Calculated properties

rhombohedral CdAlAsSe in No. 160, Cd-site Li by DD-RSH-CAM (remark: further charges may be stable) => (0/-1) level relative to the valence band maximum 0.46 eV, (0/-1) level's depth below the conduction band minimum 1.88 eV
alpha-Bi$_{2}$O$_{2}$(SeO$_{3}$) in No. 39, O-site S, 8d: 0.42, 0.15, 0.17 by r2SCAN+rVV10 with HSE06 band edges => (0/-2) level relative to the valence band maximum 2.74 eV, (0/-2) level's depth below the conduction band minimum 1.32 eV
monoclinic BaSrTiS$_{4}$ in No. 11, S monovacancy, Wyck. 2e, frac. coords [0.92, 0.25, 0.64] by DD-RSH-CAM (remark: further charges may be stable) => (+2/+1) level relative to the valence band maximum 2.34 eV, (+2/+1) level's depth below the conduction band minimum 1.49 eV
monoclinic calcium metavanadate in No. 12, vanadium-site Si by HSE06 => (0/-1) level relative to the valence band maximum 2.28 eV, (0/-1) level's depth below the conduction band minimum 2.23 eV
baddeleyite (zirconium oxide), Ta–C complex (Ta$_\text{Zr}$–C$_\text{O}$) by r2SCAN (remark: the host may rearrange around C_O–Ta_Zr(+7); C_O–Ta_Zr(+7) may not be converged) => (+7/+5) level relative to the valence band maximum 1.21 eV
high-pressure clinoenstatite (magnesium metasilicate), Mg-site Li, Wyck. 4e, frac. coords [0, 0.73, 0.25] by r2SCAN with HSE06 band edges (remark: further charges may be stable) => (0/-1) level relative to the valence band maximum 1.83 eV, (0/-1) level's depth below the conduction band minimum 4.81 eV
hexagonal Er$_{3}$CuSnS$_{7}$ in No. 173, Sn-on-Er antisite defect by HSE06 (remark: further charges may be stable; 4f levels left out) => (+1/-1) level relative to the valence band maximum 0.71 eV, (+1/-1) level's depth below the conduction band minimum 1.77 eV
chalcopyrite silver aluminum disulfide in No. 122, Ag-site Sr by HSE06 => (+1/0) level relative to the valence band maximum 3.10 eV, (+1/0) level's depth below the conduction band minimum 0.06 eV
monoclinic hafnium dioxide, vacancy–Sr complex (V$_\text{O}$–Sr$_\text{Hf}$) by HSE06 (remark: at or just beyond a band edge in HSE06) => (-2/-3) level relative to the valence band maximum 5.70 eV, (-2/-3) level's depth below the conduction band minimum -0.01 eV
LaYTe3 in Cmcm, interstitial La by DD-RSH-CAM (remark: further charges may be stable) => (+3/+2) level relative to the valence band maximum 0.41 eV, (+3/+2) level's depth below the conduction band minimum 0.20 eV, (+2/+1) level relative to the valence band maximum 0.52 eV, (+2/+1) level's depth below the conduction band minimum 0.09 eV, (+1/0) level relative to the valence band maximum 0.59 eV, (+1/0) level's depth below the conduction band minimum 0.02 eV
orthorhombic Bi$_{2}$MgO$_{5}$ in No. 61, O monovacancy, 8c (0.03, 0.68, 0.69) by HSE06 (remark: further charges may be stable) => (+2/0) level relative to the valence band maximum 0.92 eV, (+2/0) level's depth below the conduction band minimum 0.74 eV
tetragonal ZnAl$_{2}$GeN$_{4}$ in No. 121, Al-on-Ge antisite defect by HSE06 (remark: further charges may be stable) => (+1/0) level relative to the valence band maximum 0.24 eV, (+1/0) level's depth below the conduction band minimum 3.99 eV, (0/-1) level relative to the valence band maximum 0.60 eV, (0/-1) level's depth below the conduction band minimum 3.63 eV
tetragonal CuGa$_{3}$As$_{2}$Se$_{2}$ in No. 115, Ga-site Mg, 2f site at (0.5, 0.5, 0.25) by r2SCAN with HSE06 band edges => (0/-1) level relative to the valence band maximum 0.05 eV, (0/-1) level's depth below the conduction band minimum 0.92 eV
Na3Tm2InSe6 in C2/m, In vacancy by HSE06 (remark: 4f levels left out) => (-1/-3) level relative to the valence band maximum 1.07 eV, (-1/-3) level's depth below the conduction band minimum 1.14 eV
orthorhombic magnesium thioaluminate in No. 62, Mg-site Eu by HSE06 => (+1/0) level relative to the valence band maximum 1.39 eV, (+1/0) level's depth below the conduction band minimum 2.67 eV
orthorhombic yttrium oxytungstate in No. 19, Y-site Mg, Wyckoff position 4a (0.02, 0.1, 0.47) by HSE06 => (+1/-1) level relative to the valence band maximum 1.22 eV, (+1/-1) level's depth below the conduction band minimum 3.77 eV
tetragonal Y$_{4}$Si$_{2}$O$_{7}$S$_{3}$ in No. 141, S monovacancy, Wyckoff position 4a (0, 0.75, 0.12) by HSE06 (remark: further charges may be stable) => (+2/+1) level relative to the valence band maximum 2.98 eV, (+2/+1) level's depth below the conduction band minimum 0.55 eV, (+1/0) level relative to the valence band maximum 3.40 eV, (+1/0) level's depth below the conduction band minimum 0.13 eV
Ca4LaO(BO3)3 in Cm, F on O's site, site 2a at 0.17 0 0.08 by HSE06 => (+1/0) level relative to the valence band maximum 5.26 eV, (+1/0) level's depth below the conduction band minimum 0.80 eV, (0/-1) level relative to the valence band maximum 5.47 eV, (0/-1) level's depth below the conduction band minimum 0.59 eV
orthorhombic Al$_{5}$As$_{3}$S$_{3}$ in No. 25, Al monovacancy, Wyckoff position 1a (0, 0, 0) by r2SCAN with HSE06 band edges (remark: further charges may be stable) => (-2/-3) level relative to the valence band maximum 1.79 eV, (-2/-3) level's depth below the conduction band minimum 0.52 eV
delafossite CuAlO2 in R-3m, Cu vacancy by r2SCAN with HSE06 band edges => (0/-1) level relative to the valence band maximum 0.14 eV, (0/-1) level's depth below the conduction band minimum 3.34 eV
BN in F-43m, C on N's site next to a vacancy of B by PBE0 (remark: C_N–v_B(-3) may not be converged; C_N–v_B can rearrange into a lower defect) => (-2/-3) level relative to the valence band maximum 4.69 eV
orthorhombic Sr$_{2}$TbAlSe$_{5}$ in No. 36, Tb-site Mg by r2SCAN+rVV10 with HSE06 band edges (remark: 4f levels left out) => (0/-1) level relative to the valence band maximum 0.47 eV, (0/-1) level's depth below the conduction band minimum 1.99 eV
monoclinic BaGa$_{2}$As$_{2}$ in No. 14, As-site Te, Wyck. 4e, frac. coords [0.24, 0.68, 0.05] by DD-RSH-CAM (remark: further charges may be stable) => (+1/-1) level relative to the valence band maximum 1.62 eV, (+1/-1) level's depth below the conduction band minimum 0.09 eV
AgI3O8 in Pnc2, interstitial Ag by r2SCAN with HSE06 band edges => (+1/-1) level relative to the valence band maximum 2.06 eV, (+1/-1) level's depth below the conduction band minimum 1.67 eV